Simulation summary

compound  symmetry  functional  result
SrCa₂Zn  Pnma  DFT (r2SCAN)  nearest neighbours (Ca–Zn) 3.12 Å; nearest neighbours (Sr–Zn) 3.25 Å
NaLiThBr₆  P3̄1c  r2SCAN + SOC  valence spin splitting 0.00 meV; valence spin splitting coefficient α 0.00 eV Å; conduction spin splitting 0.00 meV; conduction spin splitting coefficient α 0.00 eV Å
Ba₃Hf₂O₅S₂  I4/mmm  DFT (r2SCAN)  bulk over shear modulus 1.56; longitudinal sound speed 5.12 km/s; transverse sound speed 3.01 km/s; mean sound speed 3.33 km/s; Debye temperature 376 K; minimum lattice thermal conductivity 0.89 W/(m K)
MoPd₂Au  R3m  DFT (r2SCAN)  permittivity at 633 nm (ε1) -4.2; permittivity at 633 nm (ε2) 21